First-principles data

With HSE06, we obtain for Hf2MnSrN4 (Cmcm) a calculated minimum vertical gap between the valence and conduction bands of 0.84 eV.
With r2SCAN, we obtain for In4CoSr (Cmcm) a density of states at the Fermi level of 0.45 per eV per atom.